Computed values

Formula & System & Functional & Remark & Result \\
\hline
SnO2:Bi (P42/mnm, 2.08% of Sn sites, [Bi] = 5.7×10²⁰ cm⁻³) & periodic array of neutral dopants, at the undoped r2SCAN lattice, no spin-orbit coupling & TASK on r2SCAN geometries & not checked against measurements & calculated ⟨E⟩ − E_v of the majority-spin impurity band in the bandgap 1.60 eV; calculated onset of the in-gap majority-spin impurity band (VBM set to zero) 1.50 eV; calculated energy from the top of the valence band to the top of the majority-spin impurity band within the bandgap 1.62 eV; electron filling of the in-gap majority-spin dopant band 100 %; Bi contribution to the majority-spin impurity band in the band gap 32 %; fraction of the majority-spin in-gap impurity band localized on the nearest neighbors of Bi 50 % \\
1.0×10²¹ cm⁻³ Bi-doped SiC (polytype 4H, P63mc, Si-site dopant fraction 2.08%) & periodic array of neutral dopants, site beside 4 C (quasi-cubic), at the undoped r2SCAN lattice, site symmetry 3m, no spin-orbit coupling & LAK on r2SCAN geometries & not checked against measurements; another form is close in energy, and other methods may prefer it & calculated ⟨E⟩ − E_v of the majority-spin impurity band in the bandgap 2.68 eV; calculated onset of the in-gap majority-spin impurity band (VBM set to zero) 2.26 eV; calculated energy from the top of the valence band to the top of the majority-spin impurity band within the bandgap 2.88 eV; electron filling of the in-gap majority-spin dopant band 88 %; Bi contribution to the majority-spin impurity band in the band gap 32 %; fraction of the majority-spin in-gap impurity band localized on the nearest neighbors of Bi 40 % \\
ZnO:Mo (P6₃mc) with [Mo] = 8.8×10²⁰ cm⁻³ (2.08% of Zn sites) & periodic array of neutral dopants, at the undoped r2SCAN lattice, no spin-orbit coupling & r2SCAN meta-GGA & not checked against measurements & calculated ⟨E⟩ − E_v of the majority-spin impurity band in the bandgap 0.90 eV; calculated onset of the in-gap majority-spin impurity band (VBM set to zero) 0.90 eV; calculated energy from the top of the valence band to the top of the majority-spin impurity band within the bandgap 0.91 eV; electron filling of the in-gap majority-spin dopant band 100 %; Mo contribution to the majority-spin impurity band in the band gap 69 %; fraction of the majority-spin in-gap impurity band localized on the nearest neighbors of Mo 20 % \\
2H-phase WS2 (P63/mmc) with 2.08% Br-for-S substitution (dopant concentration 7.7×10²⁰ cm⁻³) & bulk layered crystal, periodic array of neutral dopants, at the undoped r2SCAN+rVV10 lattice, no spin-orbit coupling & TASK on r2SCAN+rVV10 geometries & not checked against measurements; its carriers are neither clearly free nor bound & calculated ⟨E⟩ − E_v of the majority-spin impurity band in the bandgap 1.35 eV; calculated onset of the in-gap majority-spin impurity band (VBM set to zero) 1.08 eV; calculated energy from the top of the valence band to the top of the majority-spin impurity band within the bandgap 1.46 eV; electron filling of the in-gap majority-spin dopant band 41 %; Br contribution to the majority-spin impurity band in the band gap 9 %; fraction of the majority-spin in-gap impurity band localized on the nearest neighbors of Br 54 % \\